## Sm(SeO3)Cl [Pnma]
r2SCAN meta-GGA results
B/G ratio: 2.11
P-wave velocity VP: 3.82 km/s
transverse elastic wave velocity vt: 2.06 km/s
average sound velocity: 2.30 km/s
TD: 254 K
minimum lattice thermal conductivity: 0.61 W m⁻¹ K⁻¹

## BiTeSe [C2/m]
r2SCAN+rVV10 results
B/G ratio: 2.13
P-wave velocity VP: 2.58 km/s
transverse elastic wave velocity vt: 1.39 km/s
average sound velocity: 1.55 km/s
TD: 147 K
minimum lattice thermal conductivity: 0.30 W m⁻¹ K⁻¹